DFT results

rammelsbergite (nickel diarsenide), [010] axis strained uniaxially by +1.2% by PBEsol -> longest distance from Ni to its first shell of neighbours 2.372 Å, mean transverse strain -0.292 %
B33 ZrNi, -1.6% equibiaxial strain in (001) by r2SCAN -> longest distance from Ni to its first shell of neighbours 2.739 Å, strain normal to the (001) plane 1.851 %
HfNiSi2 (Pmn21) by PBEsol -> longest distance from Ni to its first shell of neighbours 2.582 Å
orthorhombic FeCoPtNi (Pmmm), +1.5% equibiaxial strain in (001) by PBE -> longest distance from Ni to its first shell of neighbours 2.622 Å, strain normal to the (001) plane -1.474 %
orthorhombic Hf₂Ni₃Si₄ (Cmce) by r2SCAN -> longest distance from Ni to its first shell of neighbours 2.800 Å
monoclinic RuNi₃Ge₃Si (Pm), -2.4% equibiaxial strain in (001) by PBEsol -> longest distance from Ni to its first shell of neighbours 2.801 Å, strain normal to the (001) plane 2.473 %
monoclinic PtNi₄Zn₅ (C2/m), [100] axis strained uniaxially by -1.5% by PBEsol -> longest distance from Ni to its first shell of neighbours 2.752 Å, mean transverse strain 0.607 %
orthorhombic Ni₁₀Zn₃Si₃ (Amm2) by PBEsol -> longest distance from Ni to its first shell of neighbours 2.738 Å
TaMoCo4Ni2 (Amm2), +0.8% biaxial strain in the (010) plane by LDA -> longest distance from Ni to its first shell of neighbours 2.623 Å, strain normal to the (010) plane -0.627 %
orthorhombic Ni₃Cu₃Sn₂ (Pmm2), [001] axis strained uniaxially by +3.6% by PBE -> longest distance from Ni to its first shell of neighbours 2.947 Å, mean transverse strain -1.261 %
Fe3Ni5 (Pmm2), +0.5% biaxial strain in the (001) plane by PBE -> longest distance from Ni to its first shell of neighbours 2.577 Å, strain normal to the (001) plane -0.379 %
monoclinic ZrTiNi₂Si₄ (Pm), +4.5% equibiaxial strain in (010) by LDA -> longest distance from Ni to its first shell of neighbours 2.678 Å, strain normal to the (010) plane -3.506 %